Calculated properties

Calculations on the reaction (CH3)2NNH2* → CH3N(CH2)NH2* + H* on Ru(0001) precovered with 2.5 acac per nm² (1.59 nm² cell, acac: acetylacetonate) with harmonic transition-state theory on r²SCAN+rVV10//rev-vdW-DF2 (remark: the same calculation in rev-vdW-DF2 missed its lab check on clean surfaces' barriers; any barrier to entering the layer is left out; may be too fast, as any rise to the separated fragments isn't counted) yield a base-10 logarithm of the reaction probability per incident gas molecule at 300 °C, if not blocked by the layer of 0.0.